Cu3Na2RbP2 in R-3m, rhombohedral was studied in r2SCAN, where its calculated band gap equals 0.74 eV.

C11H8BrN3O in P-1 was studied in HSE06+D3, where its calculated band gap equals 3.24 eV.

CoCuAl in I4mm (-1.5% uniaxial strain along [100]) was studied in LAK, where its calculated band gap equals 0.00 eV.

CdSn2Br6 in P-31m, trigonal was studied in revTPSS, where its calculated band gap equals 2.35 eV.

Within LDA, C20H10N4O2 in P-1 (at 3 GPa) is found to have a calculated band gap of 1.04 eV.

Within HSE06, Ga2ZnCu2S5 in Cm, monoclinic (+2.4% biaxial strain in the (010) plane) is found to have a calculated band gap of 1.56 eV.

NiPtPdSi3 in Pmm2, orthorhombic was studied in mBEEF, where its calculated band gap equals 0.00 eV.

TiNbCo5Al in Pmm2 was studied in HSE06, where its calculated band gap equals 0.00 eV.

Within DSH, C2H8FN4O4P in Cc, monoclinic (at 3 GPa) is found to have a calculated band gap of 9.02 eV.

ReTa2S2Se4 in P3m1, trigonal was studied in TPSS, where its calculated band gap equals 0.00 eV.

Within SCAN+rVV10, Al2Mg2Se5 in P-3m1, trigonal is found to have a calculated band gap of 1.81 eV.

Ag2ScAlS2Te2 in C2 was studied in r2SCAN, where its calculated band gap equals 1.39 eV.